Calculated properties

Compound & Symmetry & Case & Method & Remark & Result & experiment \\
\hline
IrPtPd2Ge4 & Pm & - & r2SCAN & - & calculated band gap 0.00 eV & - \\
tetragonal BaMoO$_4$ & - & gallium substituting for molybdenum, 25% Ga & HSE06 & doubtful: the cell may not be fully relaxed & calculated widest gap near the Fermi level 2.800 eV; calculated gap between filled and empty levels 0.629 eV; largest spin moment on one atom 0.734 μB & undoped BaMoO4 (scheelite, I41/a): optical gap = 4.3 eV (powder, solid-state synthesis at 900 C, crystallite size 154 nm, UV-Vis absorption) \\
Fe4PtNi & - & (110) film, about 8 Å thick (on the ordered crystal's own axes), with Co for the outermost Fe & PBEsol & - & magnetic moment 1.68 μB/atom & - \\
ordered CdSe$_{0.75}$Te$_{0.25}$ & No. 6 & - & DD-r2SCANH & - & calculated widest gap near the Fermi level 1.584 eV; calculated gap between filled and empty levels 1.584 eV & - \\